| Crystal | Space group | Case | Functional | Remark | Result |
|---|---|---|---|---|---|
| SrAu2P | I-4m2 | (100) face, film 8.7 angstroms in thickness | DFT (PBEsol) | - | mean distance to the nearest neighbour 2.541 Å; distance between the film's outermost nuclei 6.594 Å; shortest distance between two atoms 2.366 Å |
| Zr2Zn3 | Fdd2 | (100) face, film 9.3 angstroms in thickness | r2SCAN meta-GGA | - | mean distance to the nearest neighbour 2.630 Å; distance between the film's outermost nuclei 8.429 Å; shortest distance between two atoms 2.487 Å |
| BaO4 | C2/c | (100) surface, 4.9 Å film | r2SCAN meta-GGA | doubtful | mean distance to the nearest neighbour 1.591 Å; shortest distance between two atoms 1.285 Å |
| Ti2WAl | Fm-3m | (110) surface, 8.9 Å film | r2SCAN meta-GGA | - | mean distance to the nearest neighbour 2.670 Å; distance between the film's outermost nuclei 6.710 Å; shortest distance between two atoms 2.589 Å |